Simulation summary

HSE06 predicts that B2 TiOs (No. 221) (crystal structure from r2SCAN) has a ρ₀λ product (constant mean free path approximation) of 34.1 ×10⁻¹⁶ Ω m².